Computed values

The (10-10) face of Hf2Zr3N4 (space group P-3m1, trigonal) (11.1 Å thick layer) was studied in HISS, where its computed bandgap equals 0.0 eV.